Calculated properties

| Crystal | Space group | Theory | Result |
|---|---|---|---|
| CuPH₂Se₄ | No. 1 | r2SCAN + spin-orbit coupling | valence spin splitting 8 meV; valence spin splitting coefficient α 0.11 eV Å; conduction spin splitting 17 meV |
| ScIr₄Al₃ | No. 123 | r2SCAN | resistivity times mean free path along worst axis 33.1 ×10⁻¹⁶ Ω m² |
| Cu₂GeF₆ | No. 136 | HSE06 | calculated band gap 1.84 eV |
| C₄H₃₂N₂O₂₀P₄Zn | No. 2 | r2SCAN+rVV10 | electron mass (at 20° from [1−1−1]) 0.64 m_e; electron mass (at 8° from [101]) 0.68 m_e; electron mass (at 5° from [110]) 0.94 m_e |